Calculated properties

Formula & Symmetry & Theory & Remark & Volume [Å³/atom] \\
\hline
Ca2O2Cl3 & C2/m & MACE-MPA-0 (machine-learned potential) & doubtful: it relaxed to a cell whose proportions differ from the given one's by over 8% & 22.5 \\